DFT results

Crystal  Space group  Case  Theory  Remark  Result
tetragonal Mg₂Si₂Y  P4/mmm  -0.8% biaxial strain in the (001) plane  HSE06  -  lowest optical phonon at the zone centre (negative if imaginary) 152.3 cm⁻¹
tetragonal Mo₂Ta₃W  P4/mmm  -  HSE12s  -  bulk modulus 257 GPa
tetragonal CaIrSn₃  I4mm  -  GGA-PBEsol  -  elastic constant C33 112.7 GPa; elastic constant C44 6.66 GPa; Drude plasma energy (mean over directions) 3.752 eV; Drude plasma energy (in the basal plane) 3.356 eV; Drude plasma energy (along c) 4.438 eV; resistivity times mean free path, ρλ (mean over directions) 22.23 10⁻¹⁶ Ω m²
trigonal BaO₆PbS  P312  -  HSE06  -  computed smallest direct gap 3.198 eV
orthorhombic NbW₃  Immm  -  WC  -  density of states within about 0.2 eV of the Fermi level 0.401 states/eV per atom
hexagonal AlLaSi  P6₃/mmc  -  vdW-DF-cx  doubtful  density of states within about 0.2 eV of the Fermi level 0.256 states/eV per atom
tetragonal HfP₂Ru₂  I4/mmm  -  r2SCAN-L  -  density of states within about 0.2 eV of the Fermi level 0.352 states/eV per atom
orthorhombic InN₂Y  Pmn2₁  -  GGA-PBEsol  without LO-TO splitting  highest zone-center phonon 569 cm⁻¹